DFT results

r²SCAN ΔSCF on r²SCAN+rVV10 geometries run on bixbyite-phase In2O3(111) after hydroxylation, with 3.4 OH/nm² in bridging positions, N atom (in C9H24HfN3; bonded to 2 C and Hf; accepting an H bond from O) of the adsorbed product of the step O-H* + Hf(NEtMe)4 → O-Hf(NEtMe)3* + HNEtMe, coverage 0.56 per nm² (remark: not checked against measurements; the product may have lower forms; less sure, as electrons probably drifted into a level that the hole pulls down) finished: N 1s BE shift with respect to N attached to 2 C and one Hf in gas-phase tetrakis(ethylmethylamino)hafnium = -0.89 eV, N 1s final-state shift vs. N bonded to 2 C and Hf in TEMAHf vapor = -0.86 eV
HSE06 on r²SCAN geometries run on amorphous InGaZnO4, O atom (bonded to 1 In, 1 Ga and 1 Zn; 3.78 Å from the defect) at interstitial H (charge +1; as a hydroxyl; nearest metals Ga at 2.5 Å, Zn at 2.6 Å, Zn at 2.7 Å, In at 2.7 Å and Zn at 3.1 Å) (remark: such values missed their lab check; a learned potential made the glass) finished: electric quadrupole coupling constant C_Q of the O-17 nucleus = 3.43 MHz
ωB97M-V//r²SCAN+rVV10 run on amorphous Si3N4 with 4.3 NH2 and 4.3 NH per nm², reaction [C5H7O2]* + Mo(cht)(CO)3 → [C5H7O2]Mo(cht)(CO)2* + CO (Mo(cht)(CO)3 = tricarbonyl(cycloheptatriene)molybdenum) at a full inhibitor layer of acetylacetone (enol) (bound by Hacac + NH2* → C5H7O2* + NH3; 3.4 per nm²), 1.16 nm² cell (remark: not checked against measurements; its edge-sharing tetrahedra may be unusually reactive; one patch of a glass that a learned potential made; the slab has a lower form) finished: energy change of reaction from isolated reactants to adsorbed products = 0.24 eV, overall reaction energy, separated reactants to separated products = 0.41 eV
r²SCAN with a full core hole run on amorphous In-Ga-Zn oxide (In:Ga:Zn = 1:3:2), O atom (of those within 4 Å) whose 1s level changes most at an O vacancy (charge 0) (remark: such values missed their lab check; a learned potential made the glass) finished: O K-edge XANES onset shift vs. the same atom without the defect (max of 16 sites) = 0.40 eV, 1σ scatter of the energy shift of the O K-edge XAS onset over 16 sites = 0.35 eV, avg. O K-edge XAS ΔE_onset (4 sites bonded to 2 Ga + 1 Zn, ref. same atom without defect) = 0.02 eV, avg. O K-edge XAS ΔE_onset (3 sites bonded to 1 Ga + 3 Zn, ref. same atom without defect) = -0.05 eV, avg. O K-edge XAS ΔE_onset (3 sites bonded to 1 In + 2 Ga, ref. same atom without defect) = -0.40 eV, shift of the onset of the O K-edge absorption (relative to the same atom without the defect, mean over the 3 sites where it's bonded to 1 In, 2 Ga and 1 Zn) = -0.52 eV
RPBE//rev-vdW-DF2 run on H loss from Ta(NH)I2* to give TaNI2* and H* on the N-terminated (10-11) facet of epsilon-TaN (remark: this method puts whole depositions too far uphill) finished: reaction energy relative to isolated adsorbed species, without coadsorbate interactions = -0.59 eV
r²SCAN on r²SCAN+rVV10 geometries run on ordinary-density a-SiO2 constructed with a bond-switching algorithm, reaction Si-O + H2O → Si-OH + H-O of one molecule with one Si-O bond, at one 1.61 Å bond picked as typical, with the attacked Si bonded to 4 O, and the leaving O to 2 Si at an angle of 166° to the bond (remark: the same calculation in r2SCAN+rVV10 missed its lab check on reaction energies; the glass is a bond-switching model; other bonds change too; the attacked bond doesn't fully break) finished: overall reaction energy from the free gas molecule and guest-free glass to the product (negative if downhill) = 0.58 eV
PBE0-D3(BJ)//ωB97X-D3(BJ) run on electron-impact ion-pair formation from gas-phase GeH3I giving GeH3⁺ and I⁻ (remark: not checked against measurements) finished: thermochemical onset at 0 K = 7.90 eV
r2SCAN run on Si-substituted InAs (F-43m, 1.56% Si occupancy on the As site, 2.8×10²⁰ cm⁻³), periodic array of neutral dopants, at the undoped r2SCAN+rVV10 lattice, no spin-orbit coupling (remark: the same calculation in HSE06 missed its lab check) finished: increase in the optical gap ΔE_g,opt = 0.234 eV, hole conductivity effective mass = 0.483 m₀, bare plasma energy = 0.890 eV
optB88-vdW//rev-vdW-DF2 run on reaction AlH(hfac)* → Al(hfac)* + H* on Ru(0001), hfac: hexafluoroacetylacetonate (remark: the same calculation in rev-vdW-DF2 missed its lab check) finished: E_a from the adsorbed reactant = 0.07 eV
harmonic transition-state theory on rev-vdW-DF2 run on surface reaction CH3_ads → CH2_ads + H_ads on single-crystal Ni(111) (remark: this method missed its lab check on barriers) finished: log10 k_fwd (s⁻¹) at 200 °C = 7.6, log10 k_fwd (s⁻¹) at 300 °C = 8.6, log10 k_fwd (s⁻¹) at 400 °C = 9.3, log10 k_b (s⁻¹ per site, unit coverages) at 300 °C = 8.0
r2SCAN run on dysprosia [Ia-3, cubic], interstitial Zn finished: distance between Zn and its nearest neighbor O in the 0 charge state = 1.95 Å, distance between Zn and its nearest neighbor O in the -1 charge state = 2.05 Å, distance between Zn and its nearest neighbor O in the -2 charge state = 2.07 Å
transition-state theory on rev-vdW-DF2//r²SCAN+rVV10 run on bare (110) face of molybdenum, MoO2Cl2 adsorbed on a full inhibitor layer of N,N-dimethylaniline (bound by PhNMe2 → C8H10N* + ½ H2; 2.0 per nm²), less one molecule per cell,, 1.54 nm² cell (remark: not checked against measurements; with estimated vibrations) finished: Arrhenius activation energy for molecular desorption (400 °C) = 4.11 eV, log10 of the rate constant for non-dissociative desorption in s⁻¹ at 250 °C = -21.4, log10 of the rate constant for non-dissociative desorption in s⁻¹ at 400 °C = -12.6, log10 of the rate constant for non-dissociative desorption in s⁻¹ at 550 °C = -7.0
r2SCAN run on cobalt disilicide [Fm-3m, cubic], free-standing (111) slab, 1.23 nm thick,, 12 atomic layers, both faces Si-terminated and cut 0.77 Å above the next Co layer, 300 K, current along [10-1] (remark: not checked against measurements) finished: width-normalized ballistic conductance = 13.5 G₀/nm, specific ballistic conductance G_b/A = 0.856 ×10¹⁵ S/m², ballistic conductance per unit area normalised by its bulk value = 1.07, CRTA conductivity divided by the bulk value at identical τ = 0.833
ωB97M-V/C-PCM//B3LYP-D4 run on breaking of the silicon–silicon bond in Si(GeH3)(SiH3)(OH)-SiH3 (a molecular model of SiGe) by the HF2⁻ ion in water, 3 further explicit waters, etchant at 1 mol/L, associative path (remark: this method missed its lab check) finished: G(reactant complex) − G(separated reactants) at 25 °C = 23.0 kJ mol⁻¹, Gibbs energy change at 25 °C on going from the separated reactants to transition state 1 (Si-F formation accompanied by 2 H transfers) = 49.0 kJ mol⁻¹, Gibbs free energy of the first intermediate (adduct) relative to the separated reactants at 25 °C = 34.6 kJ mol⁻¹, G(INT2) − G(separated reactants) at 25 °C (bond broken, new group on the center) = 60.3 kJ mol⁻¹, free energy at 25 °C of the third activated complex (2 hydrogen transfers) with the separated reactants taken as zero = 69.4 kJ mol⁻¹, G(product complex) − G(separated reactants) at 25 °C = -97.3 kJ mol⁻¹
RPBE//r²SCAN+rVV10 run on solid LaF3 [P-3c1], etch reaction LaF3(s) + CH3OH(g) → LaF2(OCH3)(g) + HF(g) (remark: only r2SCAN+rVV10 has a lab check's verdict) finished: total reaction energy per atom removed = 3.03 eV
LAK on r²SCAN geometries run on In-Ga-Zn oxide (amorphous, 5:1:6 metal atomic ratio), Zn atom (bonded to 5 O; to 4 O without the defect; 2.61 Å from the defect) at interstitial H (charge -1; as a hydroxyl; nearest metals In at 2.5 Å, In at 2.6 Å, Zn at 2.6 Å, Zn at 2.7 Å and In at 2.9 Å) (remark: such values missed their lab check; a learned potential made the glass; it may ionize in a larger cell; metals trap two of the electrons, and in HSE06 such forms are almost never as stable as charge +1; includes a lasting rearrangement of the glass) finished: C_Q(⁶⁷Zn) = 19.1 MHz